Simulation summary

According to r²SCAN, PdFeSc$_2$ [Fm$\bar{3}$m] has a formation enthalpy of -0.38 eV/atom.

According to r²SCAN+rVV10, BaI$_4$ [P$\bar{1}$] has a mean atomic volume of 43.2 Å³/atom.